Calculated properties

W segregating to the (21-31) twin boundary of hexagonal close-packed Ru, one solute per 0.93 nm² of GB, occupying the Ru site that is most compressed
functional: DFT-r2SCAN
remark: this method missed its lab check
solute segregation energy, referenced to a substitutional site in bulk Ru (negative values favour segregation): 0.13 eV